DFT results

Crystal  Symmetry  Case  Theory  Remark  Result
CaGa2Pt4Sr3  #5  -  HISS  -  V/N 23.2 Å^3/atom
Mg2Pb2SSe3  #156  -  PBE0  -  calculated lowest direct bandgap 2.919 eV
CHfNb  #31  -  optB86b-vdW  -  E_f -0.62 eV/atom
Ag2O6SnTe  #146  -  r²SCAN+D3(BJ)-ATM  -  E_f -1.05 eV/atom
ZrAu  P4/mmm  on the lattice of TiAu  LDA (VWN)  -  calculated E_gap 0.00 eV
AlBGa2N4  #111  -  PET-OMat-S (machine-learned potential)  without LO-TO splitting  maximum zone-center phonon frequency (no LO-TO splitting) 738 1/cm
In5N4Sb  I-4  -  DFT (PBEsol)  -  lowest optical phonon frequency at Γ (imaginary shown as negative) 70.00 1/cm
AlN2Ti  #123  -  MEAM (force field)  -  alloy formation enthalpy from the Fm-3m parent compounds AlN and TiN 109.8 meV/atom
BaInPtZn  #160  -  PET-OMAD-S (machine-learned potential)  -  incompressibility 51 GPa
As3Sc4Te  #65  -  DFT (PBEsol)  -  electronic DOS in a window of about ±0.4 eV centered on the Fermi energy 0.301 states/eV per atom; isotropic shear modulus μ (Hill approximation) 55.57 GPa; E_Hill 137.6 GPa; maximum phonon frequency at Γ (simulation cell) 278.5 1/cm; Poisson's ratio from the Hill-averaged bulk and shear moduli 0.238; longitudinal wave velocity of the polycrystalline aggregate 5.528 km/s
CaCoGe2Mn  #119  -  PBEsol+SOC  -  electronic DOS in a window of about ±0.2 eV centered on the Fermi energy 0.512 states/eV per atom; maximum local spin moment 2.414 Bohr magnetons; maximum magnitude of the site-projected orbital moment 0.018 Bohr magnetons
Cd2Mg2S3Se  #1  -  DFT (PBEsol)  -  static εr 10.1
AgZnPO4  I-4  -0.8% biaxial strain in the (001) plane  r²SCAN+D3(BJ)  -  lowest optical phonon frequency at Γ (imaginary shown as negative) 80.58 1/cm; mean clamped-ion dielectric constant 2.912; n∞ (orientational average) 1.706; birefringence n∥ − n⊥ relative to the optic axis -0.007
Al2As2InSb  #156  -  r2SCAN meta-GGA  -  lowest optical phonon frequency at Γ (imaginary shown as negative) 44.83 1/cm
CdSeTe2Zn2  #3  -  LAK  -  effective mass of electrons 0.10 m0
BaO6TeW  #143  -  DFT (PBEsol)  -  static εr 30.8